cubic calcium metasilicate perovskite, substitutional W impurity at the Si site ($\mathrm{W_{Si}}$), site fraction 1/8 by DFT-HSE06 → calculated widest gap near the Fermi level 2.685 eV, calculated gap between filled and empty levels 1.531 eV, net spin moment of the cell 2 μB
Ga6P3As2Sb (space group Pmm2), neutral Ga vacancy (site 3 of 6), 24-atom cell by DFT (LDA) → calculated widest gap near the Fermi level 0.315 eV, calculated gap between filled and empty levels 0.000 eV
Zr3GeO8 (space group I-42m), Se substituting for Ge, 1 in 4 by DFT-HSE06 → calculated widest gap near the Fermi level 4.504 eV, calculated gap between filled and empty levels 4.504 eV
rhombohedral LiSbS$_{2}$ (space group No. 148), neutral vacant S site ($\mathrm{Va_{S}}$) (6-fold site), 48 atoms per supercell by DFT-HSE06 → calculated widest gap near the Fermi level 1.466 eV, calculated gap between filled and empty levels 1.466 eV